Pt$_2$Cu$_3$Ni$_3$ (space group Fmmm, No. 69) was studied in PBEsol+DMFT, where its max. long-lived d moment (PM state) equals 0.408 μ_B, its largest unscreened (instantaneous) d-shell local moment equals 1.042 μ_B and its quasi-particle mass in units of the bare band mass equals 1.946. MnPtNi$_4$ (space group Cmmm, No. 65) (uniaxially strained by +1.5% along [100]) was studied in PBEsol+DMFT, where its max. long-lived d moment (PM state) equals 3.706 μ_B and its largest unscreened (instantaneous) d-shell local moment equals 3.844 μ_B. Within PBEsol+DMFT, palladinite (palladium oxide) (uniaxially strained by +1% along [001]) is found to have a max. long-lived d moment (PM state) of 0.059 μ_B, a largest unscreened (instantaneous) d-shell local moment of 0.865 μ_B and a quasi-particle mass in units of the bare band mass of 1.200. NiCuAs (space group P4/nmm, No. 129) was studied in PBEsol+DMFT, where its max. long-lived d moment (PM state) equals 0.093 μ_B, its largest unscreened (instantaneous) d-shell local moment equals 0.983 μ_B and its quasi-particle mass in units of the bare band mass equals 1.227. Within PBEsol+DMFT, WRh$_2$ (space group Immm, No. 71) is found to have a max. long-lived d moment (PM state) of 0.061 μ_B, a largest unscreened (instantaneous) d-shell local moment of 1.269 μ_B and a quasi-particle mass in units of the bare band mass of 1.112. Within PBEsol+DMFT, TiZrGe (space group I4/mmm, No. 139) is found to have a max. long-lived d moment (PM state) of 0.183 μ_B, a largest unscreened (instantaneous) d-shell local moment of 1.634 μ_B and a quasi-particle mass in units of the bare band mass of 1.147. Within PBEsol+DMFT, BaNiGa (space group P$\bar{6}$m2, No. 187) is found to have a max. long-lived d moment (PM state) of 0.074 μ_B, a largest unscreened (instantaneous) d-shell local moment of 0.963 μ_B and a quasi-particle mass in units of the bare band mass of 1.156. Sc$_2$ZrTiCu$_8$ (space group I4/mmm, No. 139) (lattice fixed to that of Sc$_2$ZrTiAg$_8$) was studied in PBEsol+DMFT, where its max. long-lived d moment (PM state) equals 0.788 μ_B, its largest unscreened (instantaneous) d-shell local moment equals 1.787 μ_B and its quasi-particle mass in units of the bare band mass equals 1.525. Within PBEsol+DMFT, AuPdAgIn (space group Pmmm, No. 47) is found to have a max. long-lived d moment (PM state) of 0.015 μ_B, a largest unscreened (instantaneous) d-shell local moment of 0.628 μ_B and a quasi-particle mass in units of the bare band mass of 1.008. dicobalt nitride (space group Pnnm, No. 58) was studied in PBEsol+DMFT, where its max. long-lived d moment (PM state) equals 0.305 μ_B, its largest unscreened (instantaneous) d-shell local moment equals 1.548 μ_B and its quasi-particle mass in units of the bare band mass equals 1.658. Within PBEsol+DMFT, Ti$_6$PtAg (space group Pm$\bar{3}$, No. 200) is found to have a max. long-lived d moment (PM state) of 0.225 μ_B, a largest unscreened (instantaneous) d-shell local moment of 1.661 μ_B and a quasi-particle mass in units of the bare band mass of 1.232. Within PBEsol+DMFT, Sc2PdAg (space group P4/mmm) is found to have a max. long-lived d moment (PM state) of 0.021 μ_B, a largest unscreened (instantaneous) d-shell local moment of 0.744 μ_B and a quasi-particle mass in units of the bare band mass of 1.004. Within PBEsol+DMFT, Ni$_6$InSb (space group P$\bar{6}$m2, No. 187) is found to have a max. long-lived d moment (PM state) of 0.106 μ_B, a largest unscreened (instantaneous) d-shell local moment of 0.987 μ_B and a quasi-particle mass in units of the bare band mass of 1.571. Within PBEsol+DMFT, NaRhCl6 (space group R-3) is found to have a max. long-lived d moment (PM state) of 0.324 μ_B, a largest unscreened (instantaneous) d-shell local moment of 1.392 μ_B and a quasi-particle mass in units of the bare band mass of 1.133. Within PBEsol+DMFT, Pd$_2$Cl$_5$F$_3$ (space group Cm, No. 8) is found to have a max. long-lived d moment (PM state) of 0.025 μ_B and a largest unscreened (instantaneous) d-shell local moment of 1.096 μ_B. cubic Mn$_3$Ga (space group Fm$\bar{3}$m, No. 225) was studied in PBEsol+DMFT, where its max. long-lived d moment (PM state) equals 2.207 μ_B and its largest unscreened (instantaneous) d-shell local moment equals 2.758 μ_B. Within PBEsol+DMFT, AlB2-type MnB2 (space group P6/mmm) (+0.75% uniaxial strain along [1-100]) is found to have a max. long-lived d moment (PM state) of 1.818 μ_B and a largest unscreened (instantaneous) d-shell local moment of 2.502 μ_B. Within PBEsol+DMFT, Ta2Mo4CrWN4 (space group I4mm) is found to have a max. long-lived d moment (PM state) of 2.544 μ_B and a largest unscreened (instantaneous) d-shell local moment of 3.026 μ_B. Within PBEsol+DMFT, Ru (space group Cmcm) is found to have a max. long-lived d moment (PM state) of 0.095 μ_B, a largest unscreened (instantaneous) d-shell local moment of 1.585 μ_B and a quasi-particle mass in units of the bare band mass of 1.183. Within PBEsol+DMFT, Pb2TiSe2S2 (space group Fmm2) is found to have a max. long-lived d moment (PM state) of 0.000 μ_B and a largest unscreened (instantaneous) d-shell local moment of 1.488 μ_B. Ba$_6$Co$_2$NiGe$_3$ (space group Cm, No. 8) was studied in PBEsol+DMFT, where its max. long-lived d moment (PM state) equals 0.462 μ_B, its largest unscreened (instantaneous) d-shell local moment equals 1.423 μ_B and its quasi-particle mass in units of the bare band mass equals 1.343. Within PBEsol+DMFT, Co$_2$Fe$_3$ (space group C2/m, No. 12) is found to have a max. long-lived d moment (PM state) of 2.126 μ_B and a largest unscreened (instantaneous) d-shell local moment of 2.531 μ_B. Ni$_3$PtSi$_8$ (space group Pm$\bar{3}$m, No. 221) was studied in PBEsol+DMFT, where its max. long-lived d moment (PM state) equals 0.000 μ_B, its largest unscreened (instantaneous) d-shell local moment equals 0.971 μ_B and its quasi-particle mass in units of the bare band mass equals 1.044. Within PBEsol+DMFT, antiperovskite Co$_3$ZnC is found to have a max. long-lived d moment (PM state) of 0.367 μ_B, a largest unscreened (instantaneous) d-shell local moment of 1.440 μ_B and a quasi-particle mass in units of the bare band mass of 1.917.